{"compound": "the reaction Mo(CH2CHCH2)* + H* → Mo* + CH3CHCH2* on Mo(321)", "method": "rev-vdW-DF2", "remark": "this method puts whole depositions too far uphill", "ΔrE for separately adsorbed species [eV]": 0.78}